Simulation summary

compound & symmetry & system & method & electron affinity [eV] \\
\hline
Mg(ClO4)2·2H2O & C2/m & (001) surface, ending in O over Cl, from the bulk band edges & r2SCAN+rVV10 & 2.90 \\
magnesium tetraphosphide(0 0 1) slab & P2$_{1}$/c, monoclinic & Mg-terminated, with P beneath, from the bulk band edges & HSE & 3.14 \\
Ag$_{3}$RhF$_{6}$(1 0 0) slab & C2/m, monoclinic & F-terminated, with Ag beneath, from the bulk band edges & HSE & 4.72 \\
NaMgAs(1 0 0) slab & P4/nmm, tetragonal & NaMgAs-terminated, with NaMgAs beneath, from the bulk band edges & r²SCAN & 2.79 \\
zirconium trisulfide(1 7 0) slab & Cmcm, orthorhombic & S-terminated, with S, S, Zr, S and Zr beneath, from the bulk band edges & r2SCAN+rVV10 & 4.81 \\
Hg$_{2}$CdS$_{3}$(1 0 0) slab & Cmc2$_{1}$, orthorhombic & HgS-terminated, with CdS beneath, from the bulk band edges & r2SCAN+rVV10 & 4.89 \\
KNaTeO3·3H2O & P31c & (10-10) surface, ending in half a plane of Te2O2 over H, from the bulk band edges & r²SCAN & 1.51 \\
La$_{3}$CrWO$_{6}$S$_{3}$(11$\bar{2}$0) slab & P6$_{3}$/m, hexagonal & terminated by a half-occupied layer of La, with S beneath, from the bulk band edges & HSE & 1.69 \\
KMnF$_{4}$·H$_{2}$O(1 0 $\bar{1}$) slab & C2/c, monoclinic & H-terminated, with HO beneath, from the bulk band edges & r2SCAN+U & 4.28 \\
KLiBeF$_{4}$(10$\bar{1}$0) slab & P6$_{3}$, hexagonal & F-terminated, with 2 K beneath, from the bulk band edges & r²SCAN & 0.18 \\
calcium pentafluoroaluminate(0 0 1) slab & P2$_{1}$/c, monoclinic & F-terminated, with F and Al beneath, from the bulk band edges & HSE & 0.54 \\
Zn$_{2}$SnGeN$_{4}$(1 1 0) slab & Pmn2$_{1}$, orthorhombic & GeN-terminated, with ZnN beneath, from the bulk band edges & r²SCAN & 4.61 \\
GdScS$_{3}$(1 2 1) slab & Pnma, orthorhombic & S-terminated, with 2 S, S and S beneath, from the bulk band edges & HSE & 3.87 \\
C$_{8}$H$_{8}$BF$_{2}$LiN$_{2}$O$_{4}$(0 1 0) slab & P2$_{1}$/m, monoclinic & terminated by O (out of ON), with O, C, LiBF$_{2}$, C, O, ON, C, 2 H, C, C, 2 H, 2 H, C, C, 2 H, C, ON, O, C, LiBF$_{2}$, C, O, ON and C beneath, from the bulk band edges & r2SCAN+rVV10 & 4.49 \\
CaNb$_{2}$O$_{4}$(0 1 0) slab & Pbcm, orthorhombic & Ca-terminated, with 4 O beneath, from the bulk band edges & HSE & -0.13 \\
arsenic triselenide(10$\bar{1}$1) slab & P$\bar{3}$m1, trigonal & As-terminated, with 3 Se beneath, from the bulk band edges & r2SCAN+rVV10 & 4.40 \\